Computed values

BaPt2Sn2 in I4/mmm by PBEsol => minimum optical phonon frequency ω_min at the Γ point (imaginary modes negative) -51.16 cm-1
SrLa2InN in P4/mmm by PBEsol => minimum optical phonon frequency ω_min at the Γ point (imaginary modes negative) 36.35 cm-1